compound	symmetry	functional	result
In3As2Sb	Cm, #8	MACE-MPA-0 (machine-learned potential)	energy measured from that of the Cm ordering with an unlike-pair fraction of 44% 2.147 meV atom⁻¹
Ge2Si	Imm2, #44	DFT-r2SCAN	calculated minimum direct energy gap 1.312 eV
BAlN2	P-4m2, #115	DFT-HSE06	calculated minimum direct energy gap 4.391 eV
BaTiPCl	R3m, #160	PET-OMat-S (machine-learned potential)	C11 34.16 GPa; C12 23.68 GPa; C13 28.89 GPa; C33 71.45 GPa; C44 10.50 GPa